Simulation summary

* HfO2 in P42/nmc, (101) surface, 11.7 Å film: DFT-HSE06 mean distance to the nearest neighbour 2.067 Å, distance between the film's outermost nuclei 10.41 Å, shortest distance between two atoms 2.039 Å
* CdPb$_{5}$S$_{6}$(10$\bar{1}$0) in P$\bar{3}$m1, No. 164, 10.7 Å film: DFT-HSE06 mean distance to the nearest neighbour 2.721 Å, distance between the film's outermost nuclei 9.744 Å, shortest distance between two atoms 2.568 Å
* Zn$_{2}$Ag$_{2}$Ba in I4/mmm, No. 139: DFT-HSE06 density of states within about 0.4 eV of the Fermi level 0.417 states/eV per atom
* Ni$_{3}$Nb$_{2}$Si in R$\bar{3}$m, No. 166, point defect V$_{\mathrm{Nb}}^{0}$, 24-atom cell, from the pure elements: DFT-r2SCAN formation energy 2.13 eV
* LaF$_{3}$ in P6$_{3}$/m, No. 176, point defect Sr$_{\mathrm{La}}$, 1 in 12: DFT-r2SCAN lattice constant a 6.267 Å, lattice constant c 3.888 Å, mean distance from the doped site to its 9 nearest neighbours 2.533 Å, change in volume per atom 0.232 %
* HgCd$_{2}$Te$_{3}$(010) in Imm2, No. 44, 20.7 Å film: optB86b-vdW ionization energy 5.14 eV
* CsO(110) in Cmce, No. 64, 15.9 Å film: DFT (LDA) electron affinity 1.09 eV
* NiK$_{3}$CsO$_{4}$ in Cm, No. 8: DFT (LDA) (remark: doubtful: it includes the strain energy of another functional's geometry) formation energy -1.46 eV/atom
* Li3NbO4 in I-43m, P substituting for O (next to 5 Li and 1 Nb), 1 in 16: BLYP calculated gap between filled and empty levels 0.677 eV
* ordered InP$_{0.25}$As$_{0.5}$Sb$_{0.25}$(100) in I$\bar{4}$2m, No. 121, 9.2 Å film: MS-B86bl (remark: doubtful: it includes the strain energy of another functional's geometry) surface energy 0.80 J/m2
* NiTl2PbO6 in C2, neutral Tl vacancy, 30-atom cell: DFT-HSE06 density of states within about 0.4 eV of the Fermi level 0.004 states/eV per atom, net spin moment of the cell 3 μB, largest spin moment on one atom 0.946 μB
* InZnZr$_{2}$ in P4/mmm, No. 123: DFT-r2SCAN density of states within about 0.2 eV of the Fermi level 0.865 states/eV per atom, mean Fermi velocity 2.833 10⁵ m/s
* ordered MgGeS$_{1.5}$Te$_{1.5}$ in Cm, No. 8: DFT-r2SCAN formation energy -0.45 eV/atom
* In$_{7}$Sc$_{3}$ in P$\bar{1}$, No. 2, point defect Zr$_{\mathrm{Sc}}$ (next to 10 In and 2 Sc), 1 in 9: DFT-r2SCAN substitution energy 0.20 eV
* Pd$_{8}$Pt$_{2}$Rh(001) in C2/m, No. 12, 17.7 Å film: DFT-HSE06 (remark: doubtful: it includes the strain energy of another functional's geometry) surface energy 1.83 J/m2
* Pt$_{2}$IrNb$_{3}$(110) in P4/mmm, No. 123, 6.0 Å film: DFT-PBEsol work function 4.57 eV
* Sc3RhIn3Sn2 in P31m: DFT (LDA) density of states within about 0.4 eV of the Fermi level 0.487 states/eV per atom
* RbMgMnCl6 in C2: DFT-HSE06 largest spin moment on one atom 3.853 μB
* VBiPbO$_{5}$ in P$\bar{1}$, No. 2, point defect v$_{\mathrm{V}}^{0}$, 32-atom cell: DD-RSH-CAM calculated widest gap near the Fermi level 2.833 eV, calculated gap between filled and empty levels 2.833 eV, net spin moment of the cell 1 μB, largest spin moment on one atom 0.562 μB
* Mg2BN2Br in C2/c, (010) surface, 9.9 Å film: DFT-HSE06 calculated band gap 3.47 eV
* Sn$_{2}$MgNa$_{6}$ in C2/m, No. 12: SOGGA (remark: doubtful: it includes the strain energy of another functional's geometry) formation energy -0.12 eV/atom
* TiCu$_{2}$Li$_{2}$S$_{4}$(001) in I$\bar{4}$2m, No. 121, 22.5 Å film: DFT-r2SCAN mean distance to the nearest neighbour 2.296 Å, distance between the film's outermost nuclei 21.02 Å, shortest distance between two atoms 2.208 Å
* GaAl4N5 in Immm, (001) surface, 21.7 Å film: LAK calculated smallest direct gap 1.705 eV
* trigonal BaSi$_{2}$, point defect Au$_{\mathrm{i}}^{0}$, 27-atom cell, Ba-rich: PET-OMAD-S (machine-learned potential) formation energy 1.37 eV
* InZn$_{11}$Ru$_{2}$ in P1, No. 1, close pair: optB88-vdW density of states within about 0.4 eV of the Fermi level 0.377 states/eV per atom
* ordered AgCd$_{0.5}$Zn$_{1.5}$GaS$_{4}$ in P1, No. 1, point defect Ti$_{\mathrm{Ga}}$ (site 2 of 2), 1 in 4: DFT-PBEsol net spin moment of the cell 0.962 μB, largest spin moment on one atom 0.696 μB
* NiPd$_{3}$Se$_{8}$ in C2/m, No. 12, point defect Cl$_{\mathrm{Se}}$ (site 2 of 3), 1 in 24: r²SCAN+rVV10 density of states within about 0.4 eV of the Fermi level 0.411 states/eV per atom
* ordered Mg$_{0.5}$Hg$_{0.5}$S in I$\bar{4}$2d, No. 122, point defect V$_{\mathrm{Mg}}^{0}$, 40-atom cell: SOGGA (remark: doubtful: the moment doesn't fit the electron count, so bands are partly filled on this k-mesh) calculated widest gap near the Fermi level 1.140 eV, calculated gap between filled and empty levels 0.000 eV
* AlCoMn$_{2}$ in P4mm, No. 99: DFT-PBEsol (remark: doubtful) formation energy -0.26 eV/atom
* NbLaBa$_{2}$O$_{6}$ in C2/m, No. 12, point defect S$_{\mathrm{O}}$ (5-fold site), 1 in 24: SOGGA calculated widest gap near the Fermi level 2.889 eV, calculated gap between filled and empty levels 2.889 eV
* Au$_{2}$C$_{3}$Se$_{3}$ in P$\bar{1}$, No. 2: DFT-PBEsol formation energy 0.25 eV/atom
* Zr8Al3In in Imm2: DFT-r2SCAN density 6.092 g/cm³, mean distance to the nearest neighbour 2.868 Å, lattice constant a 4.942 Å, lattice constant b 11.93 Å, lattice constant c 8.559 Å, mean distance from In to its 11 nearest neighbours 3.116 Å